DFT results

Formula; Symmetry; Functional; Remark; Result
Hf2N5Nb2Ti; Immm; DFT-PBE; doubtful: it includes the strain energy of another functional's geometry; energy of formation -1.42 eV/atom
Al2SSe; P-6m2; PET-OMat-S+D3(BJ) (machine-learned potential); -; elastic constant C44 8.94 GPa